Computed values

We ran DFT (r2SCAN) on tetragonal La2ScZrO in P4/mmm, #123 and found that its bulk modulus is 66 GPa.
When monoclinic K3Ce2PaSe6 in C2/m, #12 is calculated with r2SCAN+rVV10, the mean Bader charge (K) is 0.80 e, the mean Bader charge (Ce) is 1.75 e, the mean Bader charge (Pa) is 2.02 e and the mean Bader charge (Se) is -1.32 e.